Calculated properties

According to DFT (LDA), SbAs3Se6 (P21/m, monoclinic) (remark: doubtful: it includes the strain energy of another functional's geometry) has an E_form of -0.1 eV per atom.

At the HSE06+D3 level, Al6Se5S (P3m1, trigonal) (-3% biaxial strain in the (0001) plane) shows a computed E_g of 2.3 eV.